{"formula": "L12 ScAl3", "xc": "SevenNet-l3i5 (machine-learned potential)", "softest optical mode frequency at q = 0 (negative if unstable) [cm-1]": 184.8}
{"formula": "SiC", "sg": "P-6m2, No. 187", "xc": "PBEsol+D3", "remark": "doubtful: it includes the strain energy of another functional's geometry", "energy per atom referenced to the P3m1 structure [meV atom⁻¹]": 1237}
{"formula": "As4Se3S3", "case": "sheet, +2% uniaxial strain along a shortest lattice vector", "xc": "HSE06 hybrid DFT", "remark": "doubtful", "electron affinity χ [eV]": 3.35}
{"formula": "Fe2CoPd", "sg": "P4/mmm, No. 123", "case": "(001) plane strained biaxially by -3%", "xc": "PET-OMat-S (machine-learned potential)", "strain energy [meV atom⁻¹]": 7.238, "mean in-plane stress σ∥ (positive = tensile) [GPa]": -2.577}
{"formula": "MgSn2O5", "sg": "Cmcm, No. 63", "xc": "DFT (PBE)", "cell volume per atom [A^3/atom]": 13.5}
{"formula": "Fe2Pb", "sg": "P6_3/mmc, No. 194", "xc": "MACE-MPA-0 (machine-learned potential)", "softest optical mode frequency at q = 0 (negative if unstable) [cm-1]": -57.71}
{"formula": "VWCAs", "sg": "R3m, No. 160", "xc": "PW91", "remark": "doubtful: it includes the strain energy of another functional's geometry", "E_form [eV/atom]": -0.22}
{"formula": "KBiSn2O6", "sg": "Amm2, No. 38", "case": "+2% axial strain in the [010] direction", "xc": "r2SCAN+rVV10", "hole effective mass mh* harmonically averaged over directions [m_0]": 1.652}
{"formula": "AlInGa6As8", "sg": "I-42m", "case": "+1% uniaxial strain along [100]", "xc": "HSE06@PBE", "theoretical minimum direct energy gap [eV]": 1.390}
{"formula": "ordered Si0.5Ge0.5", "sg": "Pmma, No. 51", "case": "-0.8% axial strain in the [001] direction", "xc": "DFT (PBE)", "theoretical minimum direct energy gap [eV]": 0.579}
{"formula": "MgCo5O6", "sg": "Cm", "xc": "DFT (PBE)", "total magnetic moment per atom [Bohr magnetons per atom]": 1.25}
{"formula": "Tl2As2HfS6", "sg": "P-3, No. 147", "xc": "optB88-vdW", "average electron effective mass [m_0]": 1.01}
{"formula": "AuAsP2O7", "sg": "C2, No. 5", "xc": "MACE-MPA-0 (machine-learned potential)", "cell volume per atom [A^3/atom]": 13.7}
{"formula": "Mn3Ir", "sg": "P6_3/mmc, No. 194", "case": "-0.75% axial strain in the [1-100] direction", "xc": "optB88-vdW", "density of states within about 0.2 eV of the Fermi energy [states/eV per atom]": 1.098}
{"formula": "In3GaTe3Se", "sg": "Immm", "case": "+1.6% uniaxial strain along [100]", "xc": "PET-OMAD-S (machine-learned potential)", "cell volume per atom [A^3/atom]": 27.1}
{"formula": "ScPb2TaO6", "sg": "Pmm2", "xc": "MACE-MPA-0 (machine-learned potential)", "E_form [eV/atom]": -2.50}
{"formula": "ordered Cd0.2Zn0.8S", "sg": "R3m, No. 160", "case": "(10-10) plane strained biaxially by +2.4%", "xc": "MACE-MPA-0 (machine-learned potential)", "strain energy [meV atom⁻¹]": 8.548, "mean in-plane stress σ∥ (positive = tensile) [GPa]": 2.628}
{"formula": "ScGa2AlO6", "sg": "R-3, No. 148", "case": "ordered, space group R-3, 100% unlike pairs", "xc": "DFT (PBE)", "cell volume per atom [A^3/atom]": 10.2}
{"formula": "Bi2O3", "sg": "P-3m1, No. 164", "case": "at p = 4.5 GPa", "xc": "DFT (PBE)", "remark": "without LO-TO splitting", "highest Γ-point phonon frequency [cm-1]": 419}
{"formula": "NbSiC2", "sg": "P3m1, No. 156", "case": "(0001) plane strained biaxially by +2%", "xc": "DFT (PBE)", "strain energy [meV atom⁻¹]": 10.76, "mean in-plane stress σ∥ (positive = tensile) [GPa]": 7.324}
{"formula": "In4P2AsSb", "sg": "P-4m2, No. 115", "xc": "r2SCAN meta-GGA", "energy per atom referenced to the Pmm2 atomic arrangement [meV atom⁻¹]": 2.301}
{"formula": "L10 VIr", "sg": "P4/mmm", "case": "+0.75% biaxial strain in the (001) plane", "xc": "DFT (PBEsol)", "softest optical mode frequency at q = 0 (negative if unstable) [cm-1]": 173.6}
{"formula": "ZrNbN2", "sg": "R-3m, No. 166", "xc": "rSCAN", "density of states within about 0.2 eV of the Fermi energy [states/eV per atom]": 0.354, "Fermi-surface average of vF [10⁵ m/s]": 8.386}
{"formula": "Zn5C2Te", "sg": "P-62m, No. 189", "case": "(0001) biaxial strain, ε∥ = -3%, ε⊥ = 0", "xc": "DFT (PBE)", "mean nearest-neighbour (NN) spacing [Å]": 2.089, "shortest Zn nearest-neighbour distance [Å]": 1.936, "maximum distance from Zn to its first-shell neighbors [Å]": 2.029}
{"formula": "AlGa3As4", "sg": "Pm", "xc": "PET-OMAD-S (machine-learned potential)", "energy relative to the Cm ordering with 42% unlike pairs [meV atom⁻¹]": 0.024}
{"formula": "In2As4N3Sb3", "sg": "P3m1, No. 156", "xc": "optB88-vdW", "density of states within about 0.4 eV of the Fermi energy [states/eV per atom]": 0.426}
{"formula": "Co6ZrSiGe5", "sg": "P6mm, No. 183", "case": "(0001) plane strained biaxially by -3%", "xc": "LAK", "strain energy [meV atom⁻¹]": 27.81, "mean in-plane stress σ∥ (positive = tensile) [GPa]": -12.10}
{"formula": "PdNi", "sg": "R-3m, No. 166", "case": "(0001) plane strained biaxially by -0.75%", "xc": "DFT (PBEsol)", "total magnetic moment per atom [Bohr magnetons per atom]": 0.49}
{"formula": "CdSnAs2", "sg": "P-4m2, No. 115", "xc": "PBE+D3(BJ)", "G_VRH [GPa]": 20.68, "aggregate Young's modulus Y (VRH) [GPa]": 54.79, "energy per atom referenced to the I-42d structure [meV atom⁻¹]": 24.69, "ν_VRH": 0.325, "aggregate compressional wave velocity VP [km s⁻¹]": 3.798, "speed of sound (shear waves, polycrystal) [km s⁻¹]": 1.935, "experiment": "CdSnAs2 (I-42d): Young's modulus 75 GPa, transverse speed of sound 2.06 km/s"}
{"formula": "GeSnS2Se2", "case": "sheet", "xc": "DFT (PBEsol)", "remark": "without LO-TO splitting", "highest Γ-point phonon frequency [cm-1]": 346}
{"formula": "TiGeO4", "sg": "F-43m, No. 216", "case": "at p = 6 GPa", "xc": "B3PW91", "theoretical minimum direct energy gap [eV]": 6.858}
{"formula": "ZrNb3O8", "sg": "P2/m, No. 10", "xc": "SevenNet-0 (machine-learned potential)", "G_VRH [GPa]": 56.70, "aggregate Young's modulus Y (VRH) [GPa]": 155.6, "ν_VRH": 0.372, "aggregate compressional wave velocity VP [km s⁻¹]": 7.142, "speed of sound (shear waves, polycrystal) [km s⁻¹]": 3.220, "elastic-constant Debye temperature TD [K]": 464.6}